DFT results

Within r2SCAN+rVV10, a surface W atom (bonded to 10 W, and to Si of the adsorbate; level with the adsorbate-free surface's top heavy atom) beside the adsorbed product of the step SiMe3(NMe2) → SiMe3* + NMe2* on pristine tungsten (110) substrate (coverage 0.88 per nm²) (remark: the product may have lower forms) is found to have a min. W-W bond distance of 2.67 angstrom, a largest bond length d(W–W) of 3.19 angstrom and a d(W–Si_ads) of 2.62 angstrom.